First-principles data

Q: What does r2SCAN+rVV10 give for Hf2TiTe4 [C2/m]?
A: The mean Bader charge (Hf) is 1.57 e, the mean Bader charge (Ti) is 1.26 e and the mean Bader charge (Te) is -1.10 e.